crystal & symmetry & case & method & remark & result \\
\hline
tetragonal RhCo₄Al₅ & P4/mmm & Ir_Rh center, 1 of 4 replaced & r²SCAN & doubtful & a 2.878 Å; unit-cell parameter c 14.20 Å; mean distance between the dopant and its 14 nearest neighbours 2.701 Å; relative variation of the volume per atom 0.798 % \\
tetragonal TaNi & P4/nmm & - & r²SCAN & - & a 3.140 Å; unit-cell parameter c 5.780 Å \\